Simulation summary

We ran r2SCAN on Ir₅PtAl₆ (Cmmm, orthorhombic) and found that its stiffness coefficient c44 is 130 GPa, its stiffness coefficient c55 is 130 GPa and its stiffness coefficient c66 is 173 GPa. We ran r2SCAN on TiRhCuIn (F4̄3m, cubic) and found that its stiffness coefficient c11 is 187 GPa, its stiffness coefficient c12 is 149 GPa and its stiffness coefficient c44 is 60.9 GPa. When Pd₈Al₂Si (C2/m, monoclinic) is calculated with r2SCAN, the stiffness coefficient c44 is 63.9 GPa, the stiffness coefficient c55 is 39.1 GPa, the stiffness coefficient c66 is 58.6 GPa, the stiffness coefficient c15 is -16.7 GPa, the stiffness coefficient c25 is 20.5 GPa and the stiffness coefficient c35 is -4.1 GPa. When Ta12MoO33 (C2) is calculated with r2SCAN, the stiffness coefficient c11 is 334 GPa, the stiffness coefficient c12 is 129 GPa, the stiffness coefficient c13 is 89.2 GPa, the stiffness coefficient c22 is 365 GPa, the stiffness coefficient c23 is 114 GPa and the stiffness coefficient c33 is 344 GPa. We ran r2SCAN on TaW₂Mo (Immm, orthorhombic) and found that its stiffness coefficient c44 is 151 GPa, its stiffness coefficient c55 is 103 GPa and its stiffness coefficient c66 is 119 GPa. When Sm₃FeO₆ (Cmc2₁, orthorhombic) is calculated with r2SCAN+U, the stiffness coefficient c11 is 238 GPa, the stiffness coefficient c12 is 84.2 GPa, the stiffness coefficient c13 is 93.2 GPa, the stiffness coefficient c22 is 230 GPa, the stiffness coefficient c23 is 92.8 GPa and the stiffness coefficient c33 is 284 GPa. When SrMgAl3 (I-4m2) is calculated with r2SCAN, the stiffness coefficient c11 is 93.0 GPa, the stiffness coefficient c12 is 29.9 GPa, the stiffness coefficient c13 is 25.7 GPa, the stiffness coefficient c33 is 115 GPa, the stiffness coefficient c44 is 49.0 GPa and the stiffness coefficient c66 is 38.7 GPa. When lithium triniobate (C2/c, monoclinic) is calculated with r2SCAN, the stiffness coefficient c46 is 13.6 GPa.